Calculated properties

According to DFT (r2SCAN), an O atom (bonded to 2 In and 1 Ga; 3.38 Å from the defect) at interstitial H (charge -1; as H on metal; nearest metals In at 1.7 Å, Ga at 2.3 Å, In at 3.0 Å, Ga at 3.2 Å and Ga at 3.2 Å) in amorphous In-Ga oxide (In:Ga = 3:1) (remark: such values missed their lab check; a learned potential made the glass; the structure isn't a minimum in HSE06; usually not the lowest form at this charge; includes a lasting rearrangement of the glass) has a nuclear quadrupole coupling constant C_Q of ¹⁷O of 5.67 MHz and an EFG tensor asymmetry of 0.34. According to transition-state theory on HSE06-D3(BJ)//r2SCAN+rVV10, the reaction N-H* + MoCl5 → N-MoCl4* + HCl at a full inhibitor layer of hexafluoroacetylacetone (enol) (bound by Hhfac + NH2* → C5HO2F6* + NH3; 1.7 per nm²), less one molecule per cell, on a-Si3N4 with 4.3 NH2/nm² and 4.3 NH/nm² (lateral cell area 1.16 nm², under 10 Pa of gas) (remark: not checked against measurements; its edge-sharing tetrahedra may be unusually reactive; one patch of a glass that a learned potential made; the slab has a lower form; with estimated vibrations) has a log10 of the site-normalized net reaction rate in s⁻¹ at 250 °C, with competing channels neglected of 1.0, a log10 of the site-normalized net reaction rate in s⁻¹ at 400 °C, with competing channels neglected of 0.9 and a log10 of the site-normalized net reaction rate in s⁻¹ at 550 °C, with competing channels neglected of 0.6. According to ωB97M-V//ωB97X-D3(BJ), the SH⁻ + Sb(SH)2 fragmentation channel in DEA to gaseous Sb(SH)3 (remark: not checked against measurements) has a thermodynamic threshold energy at 0 K of 0.25 eV. At the r2SCAN+rVV10 level, 1T-ZrS2 monolayer, free-standing, with one top-side S point vacancy and one Rh atom (relaxed adsorption configuration, approached from below) shows a Rh Bader charge of -0.31 e, a minimum Rh–S separation of 2.29 Å and a minimum Rh–Zr separation of 2.74 Å.